{"compound": "HfLiTe3Tl", "space_group": "Cmcm", "method": "r²SCAN", "D_calc [g/cm^3]": 7.24, "energy above the convex hull of competing phases [meV/atom]": 26, "energy of cohesion [eV atom⁻¹]": 3.67}
{"compound": "Mo6NaS8", "space_group": "R-3", "method": "r²SCAN", "D_calc [g/cm^3]": 5.10, "energy above the convex hull of competing phases [meV/atom]": 0, "energy of cohesion [eV atom⁻¹]": 4.79, "N(E_F) [per eV per atom]": 0.56}
{"compound": "Nb3O6Sc", "space_group": "Cm", "method": "r²SCAN", "D_calc [g/cm^3]": 5.68, "energy of cohesion [eV atom⁻¹]": 6.77}
{"compound": "WMnP2", "space_group": "P-3m1", "method": "r²SCAN", "D_calc [g/cm^3]": 9.06, "energy above the convex hull of competing phases [meV/atom]": 54, "energy of cohesion [eV atom⁻¹]": 4.95, "N(E_F) [per eV per atom]": 0.38}
{"compound": "Ti2TcCu", "space_group": "Fm-3m", "method": "r²SCAN+rVV10", "D_calc [g/cm^3]": 7.43, "energy of cohesion [eV atom⁻¹]": 5.49, "N(E_F) [per eV per atom]": 0.974}
{"compound": "CdCu2Se4Ti", "space_group": "P-42m", "method": "r²SCAN+rVV10", "D_calc [g/cm^3]": 5.29, "energy of cohesion [eV atom⁻¹]": 3.78}
{"compound": "Ca2I5SbSn", "space_group": "P3m1", "method": "r²SCAN+rVV10", "D_calc [g/cm^3]": 4.40, "energy of cohesion [eV atom⁻¹]": 3.27}
{"compound": "CrS3Sc", "space_group": "C2", "method": "r²SCAN", "D_calc [g/cm^3]": 3.34, "energy of cohesion [eV atom⁻¹]": 4.82}
{"compound": "AgNbO3", "space_group": "Ima2", "measured": "AgNbO3 (perovskite type): density 6.782 g/cm³ (X-ray cell volume)", "method": "r²SCAN", "D_calc [g/cm^3]": 6.74, "energy of cohesion [eV atom⁻¹]": 5.64}
{"compound": "TiBF", "space_group": "Cmcm", "method": "r²SCAN+rVV10", "D_calc [g/cm^3]": 3.97, "energy above the convex hull of competing phases [meV/atom]": 287, "energy of cohesion [eV atom⁻¹]": 5.96, "N(E_F) [per eV per atom]": 0.16}
{"compound": "VAl3", "space_group": "I4/mmm", "method": "r²SCAN", "D_calc [g/cm^3]": 3.79, "energy above the convex hull of competing phases [meV/atom]": 39, "energy of cohesion [eV atom⁻¹]": 4.16, "N(E_F) [per eV per atom]": 0.30}
{"compound": "Cs2S", "space_group": "P-3m1", "measured": "Cs2S (Pnma): density 4.19 g/cm³ (direct density measurement), cohesive energy 191 kcal/mol (298 K)", "method": "r²SCAN+rVV10", "D_calc [g/cm^3]": 3.75, "energy above the convex hull of competing phases [meV/atom]": 130, "energy of cohesion [eV atom⁻¹]": 2.69}